[LAK ΔSCF on r2SCAN geometries] amorphous indium gallium zinc oxide with an atomic ratio of In:Ga:Zn = 3:1:1, nearest metal to an H on metal at an O vacancy holding one H (charge +1) (remark: not checked against measurements; a learned potential made the glass; some sites include a lasting rearrangement of the glass): scatter (1σ) of the core-level Ga 2p binding-energy shift (over 8 sites where that is Ga) = 0.33 eV, scatter (1σ) of the core-level In 3d binding-energy shift (over 10 sites where that is In) = 0.20 eV
[HSE06 ΔSCF on r2SCAN geometries] amorphous In-Ga-Zn oxide (In:Ga:Zn = 1:3:2), nearest metal to an H on metal at interstitial H (charge -1) (remark: not checked against measurements; a learned potential made the glass; some sites include a lasting rearrangement of the glass; most sites probably have a lower form): scatter (1σ) of the core-level Ga 2p binding-energy shift (over 12 sites where that is Ga) = 0.27 eV, scatter (1σ) of the core-level In 3d binding-energy shift (over 5 sites where that is In) = 0.35 eV
[LAK ΔSCF on r2SCAN geometries] amorphous Ga-Zn mixed oxide with a molar Ga-to-Zn ratio of 5:1, nearest metal to an H on metal at an O vacancy holding two H (charge +2) (remark: not checked against measurements; a learned potential made the glass): scatter (1σ) of the core-level Ga 2p binding-energy shift (over 8 sites where that is Ga) = 0.24 eV
[r2SCAN ΔSCF] amorphous indium gallium zinc oxide with an atomic ratio of In:Ga:Zn = 2:1:3, metal with a share of the trapped electrons at an O vacancy holding one H (charge -1; with two electrons trapped on metals) (remark: not checked against measurements; a learned potential made the glass; most sites may ionize in a larger cell; some sites include a lasting rearrangement of the glass; most sites are probably less stable than at charge +1): scatter (1σ) of the core-level Ga 2p binding-energy shift (over 6 sites where that is Ga) = 0.26 eV